Simulation summary

Rb2YbMgBi2 in P-4m2 | r²SCAN+rVV10 | shortest Mg–Bi distance: 3.10 angstrom | shortest Yb–Bi distance: 3.10 angstrom | shortest Rb–Bi distance: 3.84 angstrom
Lu₅GaS₉ in P1̄ | r²SCAN | shortest Ga–S distance: 2.25 angstrom | shortest Lu–S distance: 2.62 angstrom
Mg₂Au₂SbAs in Pm | r²SCAN | shortest Au–As distance: 2.69 angstrom | shortest Mg–Au distance: 2.69 angstrom | shortest Au–Sb distance: 2.77 angstrom
Ti₃MoRh in Cmcm | r²SCAN | shortest Ti–Mo distance: 2.63 angstrom | shortest Ti–Rh distance: 2.64 angstrom
Sc₆NiP₂ in P6̄2m | r²SCAN | shortest Sc–Ni distance: 2.60 angstrom | shortest Sc–P distance: 2.76 angstrom
Ca₂Ag₂Al₃ in C2/m | r²SCAN | shortest Ag–Al distance: 2.70 angstrom | NN Al–Al separation: 2.73 angstrom | shortest Ca–Ag distance: 3.01 angstrom
CuInHfSe₄ in Imma | r²SCAN | shortest Cu–Se distance: 2.41 angstrom | shortest Hf–Se distance: 2.68 angstrom | shortest In–Se distance: 2.71 angstrom
La₂MoCrC₃ in Cm | r²SCAN | shortest Cr–C distance: 1.92 angstrom | shortest Mo–C distance: 2.07 angstrom | shortest La–C distance: 2.51 angstrom
K₅CuPoO₂ in P4/mmm | r²SCAN+rVV10 | shortest Cu–O distance: 1.78 angstrom | shortest K–O distance: 2.68 angstrom | shortest K–Po distance: 3.62 angstrom
TiPdCu in Pnma | r²SCAN | NN Cu–Cu separation: 2.51 angstrom | shortest Ti–Pd distance: 2.60 angstrom
BaIn₂CrF₈ in P1̄ | r²SCAN+U | shortest Cr–F distance: 1.96 angstrom | shortest In–F distance: 2.06 angstrom | shortest Ba–F distance: 2.68 angstrom
C₄H₄N₆ in Fdd2 | r²SCAN+rVV10 | shortest C–H distance: 1.08 angstrom | NN N–N separation: 1.30 angstrom
Sr₂LaIr in Amm2 | r²SCAN+rVV10 | shortest La–Ir distance: 2.92 angstrom | shortest Sr–Ir distance: 3.10 angstrom
K₂HoYTe₄ in P2/m | r²SCAN+rVV10 | shortest Ho–Te distance: 3.08 angstrom | shortest Y–Te distance: 3.09 angstrom | shortest K–Te distance: 3.47 angstrom
Li₃SrOsN₃ in R3̄ | r²SCAN | shortest Os–N distance: 1.90 angstrom | shortest Li–N distance: 1.99 angstrom | shortest Sr–N distance: 2.68 angstrom
Pd7Zn in I4/mmm | r²SCAN | NN Pd–Pd separation: 2.72 angstrom | shortest Pd–Zn distance: 2.72 angstrom
Ba5Pt2Zn5 in C2/m | r²SCAN | shortest Pt–Zn distance: 2.55 angstrom | NN Zn–Zn separation: 3.31 angstrom | shortest Ba–Zn distance: 3.32 angstrom | shortest Ba–Pt distance: 3.33 angstrom
SrNiP in Cmce | r²SCAN | shortest Ni–P distance: 2.13 angstrom | shortest Sr–Ni distance: 3.11 angstrom
Y2Ni2Ag3 in Cmmm | r²SCAN | NN Ni–Ni separation: 2.35 angstrom | shortest Ni–Ag distance: 2.74 angstrom | NN Ag–Ag separation: 2.76 angstrom | shortest Y–Ni distance: 2.79 angstrom
Rb₅YO₄ in Pmmn | r²SCAN+rVV10 | shortest Y–O distance: 2.16 angstrom | shortest Rb–O distance: 2.78 angstrom
CePtSbH in P3m1 | r²SCAN | shortest Pt–H distance: 1.70 angstrom | shortest Ce–H distance: 2.64 angstrom | shortest Pt–Sb distance: 2.67 angstrom
Li₂(UO₂)₃(P₂O₇)₂ in P1̄ | r²SCAN | shortest P–O distance: 1.50 angstrom | shortest U–O distance: 1.76 angstrom | shortest Li–O distance: 1.89 angstrom
Pb₃HgO₃ in R3̄ | r²SCAN+rVV10 | shortest Pb–O distance: 2.21 angstrom | shortest Pb–Hg distance: 3.43 angstrom
BaRhGa in P2₁3 | r²SCAN | shortest Rh–Ga distance: 2.45 angstrom | shortest Ba–Rh distance: 3.02 angstrom
La₆As₅Te in C2/m | r²SCAN+rVV10 | shortest La–As distance: 3.00 angstrom | shortest La–Te distance: 3.22 angstrom
CmIrO₄ in P2₁/c | r²SCAN | shortest Ir–O distance: 1.93 angstrom | Cm–O nearest-neighbor distance: 2.25 angstrom
Sr₃Ga₂SnSi in Imm2 | r²SCAN | NN Ga–Ga separation: 2.43 angstrom | shortest Ga–Si distance: 2.55 angstrom | shortest Ga–Sn distance: 2.67 angstrom | shortest Sr–Ga distance: 3.26 angstrom | shortest Sr–Sn distance: 3.37 angstrom
Ta₃C₂As in P6₃/mmc | r²SCAN | shortest Ta–C distance: 2.21 angstrom | shortest Ta–As distance: 2.65 angstrom
Cs₄PuO₅ in I4 | r²SCAN+U | shortest Pu–O distance: 2.00 angstrom | shortest Cs–O distance: 2.91 angstrom
AgZnScCl₆ in P3̄1c | r²SCAN | shortest Zn–Cl distance: 2.46 angstrom | shortest Sc–Cl distance: 2.49 angstrom | shortest Ag–Cl distance: 2.77 angstrom
BaRhSnGe₂ in I4mm | r²SCAN | shortest Rh–Ge distance: 2.51 angstrom | shortest Rh–Sn distance: 2.66 angstrom | shortest Ba–Sn distance: 3.46 angstrom
SnBrCl in Pnma | r²SCAN+rVV10 | shortest Sn–Cl distance: 2.64 angstrom | shortest Sn–Br distance: 2.87 angstrom